[rev-vdW-DF2] SiI3N(CH3)2 adsorbed on the TiSi2 (131) facet terminated by silicon and titanium (C54 structure, a axis shortest, c axis longest) (remark: an adsorbed state has a lower form, perhaps behind a barrier; some starts fell apart, so it may be short-lived): shortest I–Ti bond length between adsorbate and surface = 2.81 Å, d_max(C-N) within the adsorbate = 1.47 Å, nitrogen–silicon bond length in the adsorbate = 1.71 Å, d_max(Si-I) within the adsorbate = 2.62 Å